First-principles data

Mo (110), bare, reaction tBuCOOH → C5H9O* + O* + H* (in which further bonds part too; tBuCOOH = pivalic acid), 1.12 nm² cell; r2SCAN+rVV10 (remark: not checked against measurements; other bonds change too); reaction energy (from the separated reactants to the adsorbed products): -4.71 eV
the gas-phase dissociative electron attachment e⁻ + YCl2I → YCl2 + I⁻; PBE0-D3(BJ)//ωB97X-D3(BJ) (remark: not checked against measurements); thermochemical threshold energy at 0 K: 0.87 eV
the reaction TaBr3* → TaBr2* + Br* on N-terminated ε-TaN(10-11); RPBE//rev-vdW-DF2 (remark: this method puts whole depositions too far uphill); reaction energy (each species adsorbed separately): -0.67 eV
cuprite Cu2O, point defect Si_i; DFT-r2SCAN; distance from the Si atom to its nearest neighbour, O (charge +2): 1.71 Å; distance from the Si atom to its nearest neighbour, O (charge +1): 1.72 Å; distance from the Si atom to its nearest neighbour, O (charge 0): 1.67 Å; distance from the Si atom to its nearest neighbour, O (charge -1): 1.68 Å
sigma-3 [1-10] tilt boundary joining the (22-1) plane of one bcc Ta grain to the (001) plane of the other; DFT-r2SCAN (remark: this method missed its lab check); grain boundary energy: 0.902 J/m²; excess volume per area: 0.09 Å
2×1-reconstructed silicon (001) surface passivated with chlorine, reaction AsH3(g) + Cl* → AsH2* + HCl(g) (exchange with a surface group; the two bonds swap partners) at a surface Si atom, 2.36 nm² cell; HSE06-D3(BJ)//r2SCAN+rVV10 (remark: not checked against measurements); activation barrier (from the adsorbed state): 1.02 eV; transition-state energy (relative to the separated reactants): 0.83 eV; reverse barrier (from the adsorbed products): 0.48 eV
tetragonal (P42/nmc) Hf0.5Zr0.5O2 with Er on 18.8% of the cation sites and compensating vacancies on 4.69% of the O sites, stress-free, one quasi-random Hf13Zr13Er6O61 cell; r2SCAN+rVV10 (remark: not checked against measurements; the tetragonal cell is distorted, and is tetragonal only on average; nearer to cubic than to tetragonal); shortest edge of the pseudocubic cell: 5.120 Å; middle edge of the pseudocubic cell: 5.130 Å; longest edge of the pseudocubic cell: 5.131 Å
rutile polymorph of TiO2, (001) film clamped to the lattice of WO2, space group I-4, the ideal rutile cell's axes a ≤ b; DFT-PBEsol (remark: not checked against measurements); lattice constant a: 4.890 Å; lattice constant b: 4.890 Å; lattice constant c: 2.869 Å; volume per formula unit: 34.30 Å³
an isolated pair of neutral Mg and Tc atoms, lowest electronic state found; scalar-relativistic r2SCAN; highest occupied orbital energy (0.2 Å apart): -3.23 eV; highest occupied orbital energy (0.25 Å apart): -2.90 eV; highest occupied orbital energy (0.3 Å apart): -3.04 eV; highest occupied orbital energy (0.35 Å apart): -3.33 eV; highest occupied orbital energy (0.4 Å apart): -3.72 eV; highest occupied orbital energy (0.45 Å apart): -4.61 eV
CF4 on clean Ir(111), coverage 0.98 per nm², intact; r2SCAN+rVV10; net Bader charge on the adsorbate: -0.04 e; work function change on adsorption: -0.13 eV
second transition state in the aqueous cleavage of the Si-N bond of Si(NH2)2F-NHSiH3 (a cluster model of silicon nitride) by acid hydrolysis with H3O⁺, no further explicit waters, etchant at 1 mol/L, associative path; at this point: H transfer; B3LYP-D4/C-PCM; Si-N distance (bond to the leaving group): 1.899 Å; magnitude of the imaginary frequency: 1605 cm-1
amorphous oxide of In and Zn in the atomic ratio 1:5, In atom (neighbours O at 2.13, 2.14, 2.15, 2.16 and 2.18 Å; nearest metal Zn at 2.92 Å; 4.47 Å from the defect) at interstitial H (charge 0; as H on metal; nearest metals Zn at 1.8 Å, In at 2.0 Å, Zn at 2.8 Å, Zn at 2.9 Å and Zn at 3.0 Å); LAK on r2SCAN geometries (remark: a learned potential made the glass; the structure isn't a minimum in HSE06; the isotropic part lacks core polarization; this form is never the stable one in HSE06); isotropic ¹¹⁵In hyperfine coupling: -23.3 MHz; principal ¹¹⁵In hyperfine value (smallest in size): -21.0 MHz; principal ¹¹⁵In hyperfine value (middle in size): -24.1 MHz; principal ¹¹⁵In hyperfine value (largest in size): -24.7 MHz